La3SbO4Cl4 (Pmm2) was studied in r²SCAN shifted to the HSE06 gap, where its static index of refraction (electronic only) equals 2.03, its clamped-ion dielectric permittivity ε(∞) equals 4.12, its n(589 nm) equals 2.07, its zero-frequency electronic birefringence Δn(0) equals 0.068, its birefringence at 589 nm equals 0.072 and its Abbe number (νd) equals 34.

MoNi4Pt3 (I4/mmm) was studied in r2SCAN, where its largest magnetic moment from the spin density integrated over an atomic sphere equals 0.34 Bohr magnetons, its splitting between spin-up and spin-down bands averaged over the top 1 eV of filled states equals 0.054 eV, its average spin splitting in the lowest 1 eV of unoccupied states equals 0.076 eV and its energy difference E_non-AM − EAM between the most stable non-altermagnetic and altermagnetic orders equals 0.2 meV per magnetic atom.

Within r²SCAN+rVV10, O9P4 (R-3c) is found to have a closest P–O contact distance of 1.44 Å.

As2BiO8Y (I-4m2) was studied in r²SCAN shifted to the HSE06 gap + spin-orbit coupling, where its static index of refraction (electronic only) equals 1.96, its clamped-ion dielectric permittivity ε(∞) equals 3.85, its n(589 nm) equals 2.01, its zero-frequency electronic birefringence Δn(0) equals 0.074, its birefringence at 589 nm equals 0.069 and its Abbe number (νd) equals 28.

AgO24P6Sn4 (P-1) was studied in r2SCAN, where its closest P–O contact distance equals 1.52 Å, its closest Sn–O contact distance equals 2.00 Å and its closest Ag–O contact distance equals 2.27 Å.

Within r²SCAN+rVV10, C10H16O10Zn (P-1) is found to have a ⟨q_Bader⟩(Zn) of 1.44 e, a ⟨q_Bader⟩(H) of 0.35 e, a ⟨q_Bader⟩(C) of 0.54 e and a ⟨q_Bader⟩(O) of -1.25 e.

β-Al2Te3 was studied in r²SCAN+rVV10, where its B/G equals 1.69, its longitudinal elastic wave velocity (vl) equals 2.73 km/s, its transverse elastic wave velocity vt equals 1.57 km/s, its average sound speed v_avg equals 1.75 km/s, its Debye temperature θD equals 162 K and its minimum phonon thermal conductivity equals 0.32 W m⁻¹ K⁻¹.

Within r²SCAN+rVV10, CrKP2S5Se2 (C2) is found to have an antiferromagnetic transition temperature of 13 K, a T_MFA of 22 K, a Curie–Weiss temperature of -26 K, a spin wave (SW) bandwidth WSW of 4.9 meV, a highest magnon speed of 3.0 km/s and a magnon velocity (minimum) of 1.1 km/s.

FrKN4 (I4_1/amd) was studied in r2SCAN, where its worst-axis ρ0λ equals 99.3 ×10⁻¹⁶ Ω m² and its transport spin polarization Pt equals 8 %.

Within r²SCAN + spin-orbit coupling, CeF5KOTl2 (I4mm) is found to have an energy separation of the spin-split valence bands of 0.00 meV and a conduction-electron spin splitting of 13 meV.

Within r²SCAN+rVV10, IScSe (Pmmn) is found to have a conduction-band effective mass along a of 1.2 m_e, an electron effective mass along [010] of 1.3 m_e and an electron effective mass along [001] of 4.0 m_e.

Cu2Ga3 (C2/c) was studied in r2SCAN, where its closest Cu–Ga contact distance equals 2.45 Å.

Within r²SCAN+rVV10, Bi3S2Se2 (C2/m) is found to have a D(EF) of 0.39 per eV per atom.

Within r2SCAN, BiN3Y4 (P6_3/mmc) is found to have a heat of formation of -1.62 eV per atom.

Within r²SCAN+rVV10, C8H8CuF6N4Sb (P-1) is found to have a volume per atom of 11.1 Å³ per atom.

Within r²SCAN+U, Br7Cs4U (C2/m) is found to have a U-site μ_spin magnitude (incl. SOC) of 2.66 Bohr magnetons and a total ms (with SOC) of 2.90 μB per formula unit.

Within r2SCAN, BaMgNbO6Y (P1) is found to have an elastic constant C44 of 65.5 GPa, an elastic constant C55 of 74.2 GPa, an elastic constant C66 of 80.8 GPa, an elastic constant C14 of -9.1 GPa, an elastic constant C15 of 5.6 GPa and an elastic constant C16 of 10.5 GPa.

GaIr6Sc5 (Immm) was studied in r2SCAN, where its Ga 4p electron count per atom (filled states) equals 2.4 and its EF-referenced center of mass of the occupied Ga 4p partial DOS equals -4.28 eV.

Within r²SCAN+rVV10, F4O2Zn2 (C2/m) is found to have a calculated Eg of 3.18 eV.

Br8Ca3Rb2 (C2/m) was studied in r²SCAN + spin-orbit coupling, where its energy separation of the spin-split valence bands equals 0.00 meV, its α (VB spin splitting) equals 0.00 eV Å, its conduction-electron spin splitting equals 0.00 meV and its spin-splitting coefficient αCB equals 0.00 eV Å.

As2RhSi3 (P1) was studied in r2SCAN, where its elastic constant C11 equals 208 GPa, its elastic constant C12 equals 73.8 GPa, its elastic constant C13 equals 83.2 GPa, its elastic constant C22 equals 245 GPa, its elastic constant C23 equals 46.9 GPa and its elastic constant C33 equals 173 GPa.

The Mössbauer signal from 121Sb nuclei in NOSb2Sr6 (Fm-3m) was studied in r²SCAN+rVV10, where its Sb isomer shift δ (vs. InSb) equals 1.68 mm/s and its Sb quadrupole coupling constant equals 0.00 mm/s.

Within r2SCAN, AlGa3Ni3Pd (R3) is found to have an elastic constant C15 of -1.5 GPa.

C11H9NO4 (P2_1) was studied in r²SCAN+rVV10, where its electron density-of-states effective mass equals 9.8 m_e, its effective conduction band density of states (300 K) equals 7.7e+20 per cm³, its energy separation between the two lowest conduction bands equals 0.00 eV, its mh equals 7.5 m_e, its hole density-of-states effective mass equals 10 m_e and its VB effective density of states at 300 K equals 8.3e+20 per cm³.